Formula	Space group	System	Functional	Remark	Result
InAl2N3	Cmc21, No. 36	(001) plane strained biaxially by +2%	PBE	-	hole effective mass mh* harmonically averaged over directions 0.555 m_e; ΔE vs. the undeformed cell 10.47 meV atom⁻¹; mean in-plane stress σ∥ (positive = tensile) 6.793 GPa
quartz-type gallium phosphate	-	+2% equibiaxial strain in (0001), other strain components zero	PBE	doubtful	hole effective mass mh* harmonically averaged over directions 5.588 m_e
ScAl3O6	R3, No. 146	-	WC	doubtful	hole effective mass mh* harmonically averaged over directions 1.029 m_e
CdZnSnGeO6	R3, No. 146	-	PBE	-	hole effective mass mh* harmonically averaged over directions 2.463 m_e
Li5SbO5	C2/m, No. 12	under uniaxial strain of +3% in the [001] direction, other dimensions fixed	PBEsol	doubtful	hole effective mass mh* harmonically averaged over directions 2.178 m_e
chalcopyrite zinc tin phosphide	-	(100) plane strained biaxially by +2.4%	LDA	-	hole effective mass mh* harmonically averaged over directions 0.115 m_e
CsPbBr2I	Amm2	-	PBEsol	-	hole effective mass mh* harmonically averaged over directions 0.173 m_e
W3MoS6Se2	P3m1, No. 156	under uniaxial strain of +3% in the [11-20] direction, other dimensions fixed	optB88-vdW	-	hole effective mass mh* harmonically averaged over directions 0.765 m_e; ΔE vs. the undeformed cell 10.95 meV atom⁻¹; longitudinal stress in uniaxial tension (+) or compression (−) 5.924 GPa
MgCd4ZnS6	P3m1, No. 156	(10-10) plane strained biaxially by +1.2%	vdW-DF2	-	hole effective mass mh* harmonically averaged over directions 0.471 m_e
InB2P3	R3, No. 146	-	r2SCAN	-	hole effective mass mh* harmonically averaged over directions 0.339 m_e
GeZnO2	Cmmm	-	r2SCAN	doubtful	hole effective mass mh* harmonically averaged over directions 1.558 m_e
ordered CdS0.5Se0.5	Cm, No. 8	-	GLLB-SC	-	hole effective mass mh* harmonically averaged over directions 0.395 m_e
Ta3VO10	Amm2, No. 38	-	r2SCAN	doubtful	hole effective mass mh* harmonically averaged over directions 3.227 m_e
ordered GeS0.5Se0.5	Cc, No. 9	-	rev-vdW-DF2	-	hole effective mass mh* harmonically averaged over directions 0.429 m_e; total-energy difference E − E(ordered Pmn21) -0.867 meV atom⁻¹
La2YLuO6	Pm, No. 6	-	PBE	doubtful	hole effective mass mh* harmonically averaged over directions 3.158 m_e
Sb2Se2Te	-	ultrathin sheet, biaxially strained in plane by +0.8%	LDA	-	hole effective mass mh* harmonically averaged over directions 0.453 m_e; ΔE vs. the undeformed cell 0.965 meV atom⁻¹; avg. in-plane σ2D (tension > 0) 0.734 N/m
InGaAl2Se6	Pm, No. 6	[001], [010] shear strain component = +4.5%	GLLB-SC	-	hole effective mass mh* harmonically averaged over directions 0.817 m_e
GeCdZn4O6	Cm, No. 8	-	PBE	-	hole effective mass mh* harmonically averaged over directions 2.388 m_e
ordered Cd0.5Zn0.5Te	P3m1, No. 156	uniaxially strained by -2% along [11-20]	rev-vdW-DF2	-	hole effective mass mh* harmonically averaged over directions 0.137 m_e; ΔE vs. the undeformed cell 1.675 meV atom⁻¹; longitudinal stress in uniaxial tension (+) or compression (−) -0.871 GPa
SrAl2SnO6	I-42m	-	SCAN	-	hole effective mass mh* harmonically averaged over directions 1.247 m_e
Cs2LiScCl6	R-3m, No. 166	-	PBEsol	-	hole effective mass mh* harmonically averaged over directions 1.627 m_e
rock-salt strontium telluride	-	(001) plane strained biaxially by +3%	PBEsol	-	hole effective mass mh* harmonically averaged over directions 0.337 m_e; ΔE vs. the undeformed cell 16.73 meV atom⁻¹; mean in-plane stress σ∥ (positive = tensile) 2.314 GPa
Cs2AgBiF6	Fm-3m	-	PBEsol	-	hole effective mass mh* harmonically averaged over directions 0.779 m_e
ordered GeS0.25Se0.75	Pm, No. 6	-	rev-vdW-DF2	doubtful	hole effective mass mh* harmonically averaged over directions 0.474 m_e